[DFT (r2SCAN)] Mo(H) Σ3 (111)/[11̄0] symmetric tilt grain boundary, bcc Mo host with H at the boundary, most energetically favourable site, 1 impurity atom per 0.69 nm²: d_min(H-Mo) at the H solute = 2.01 Å, Q_Bader(H solute) = -0.45 e, Voronoi atomic volume of segregated H = 10.7 Å^3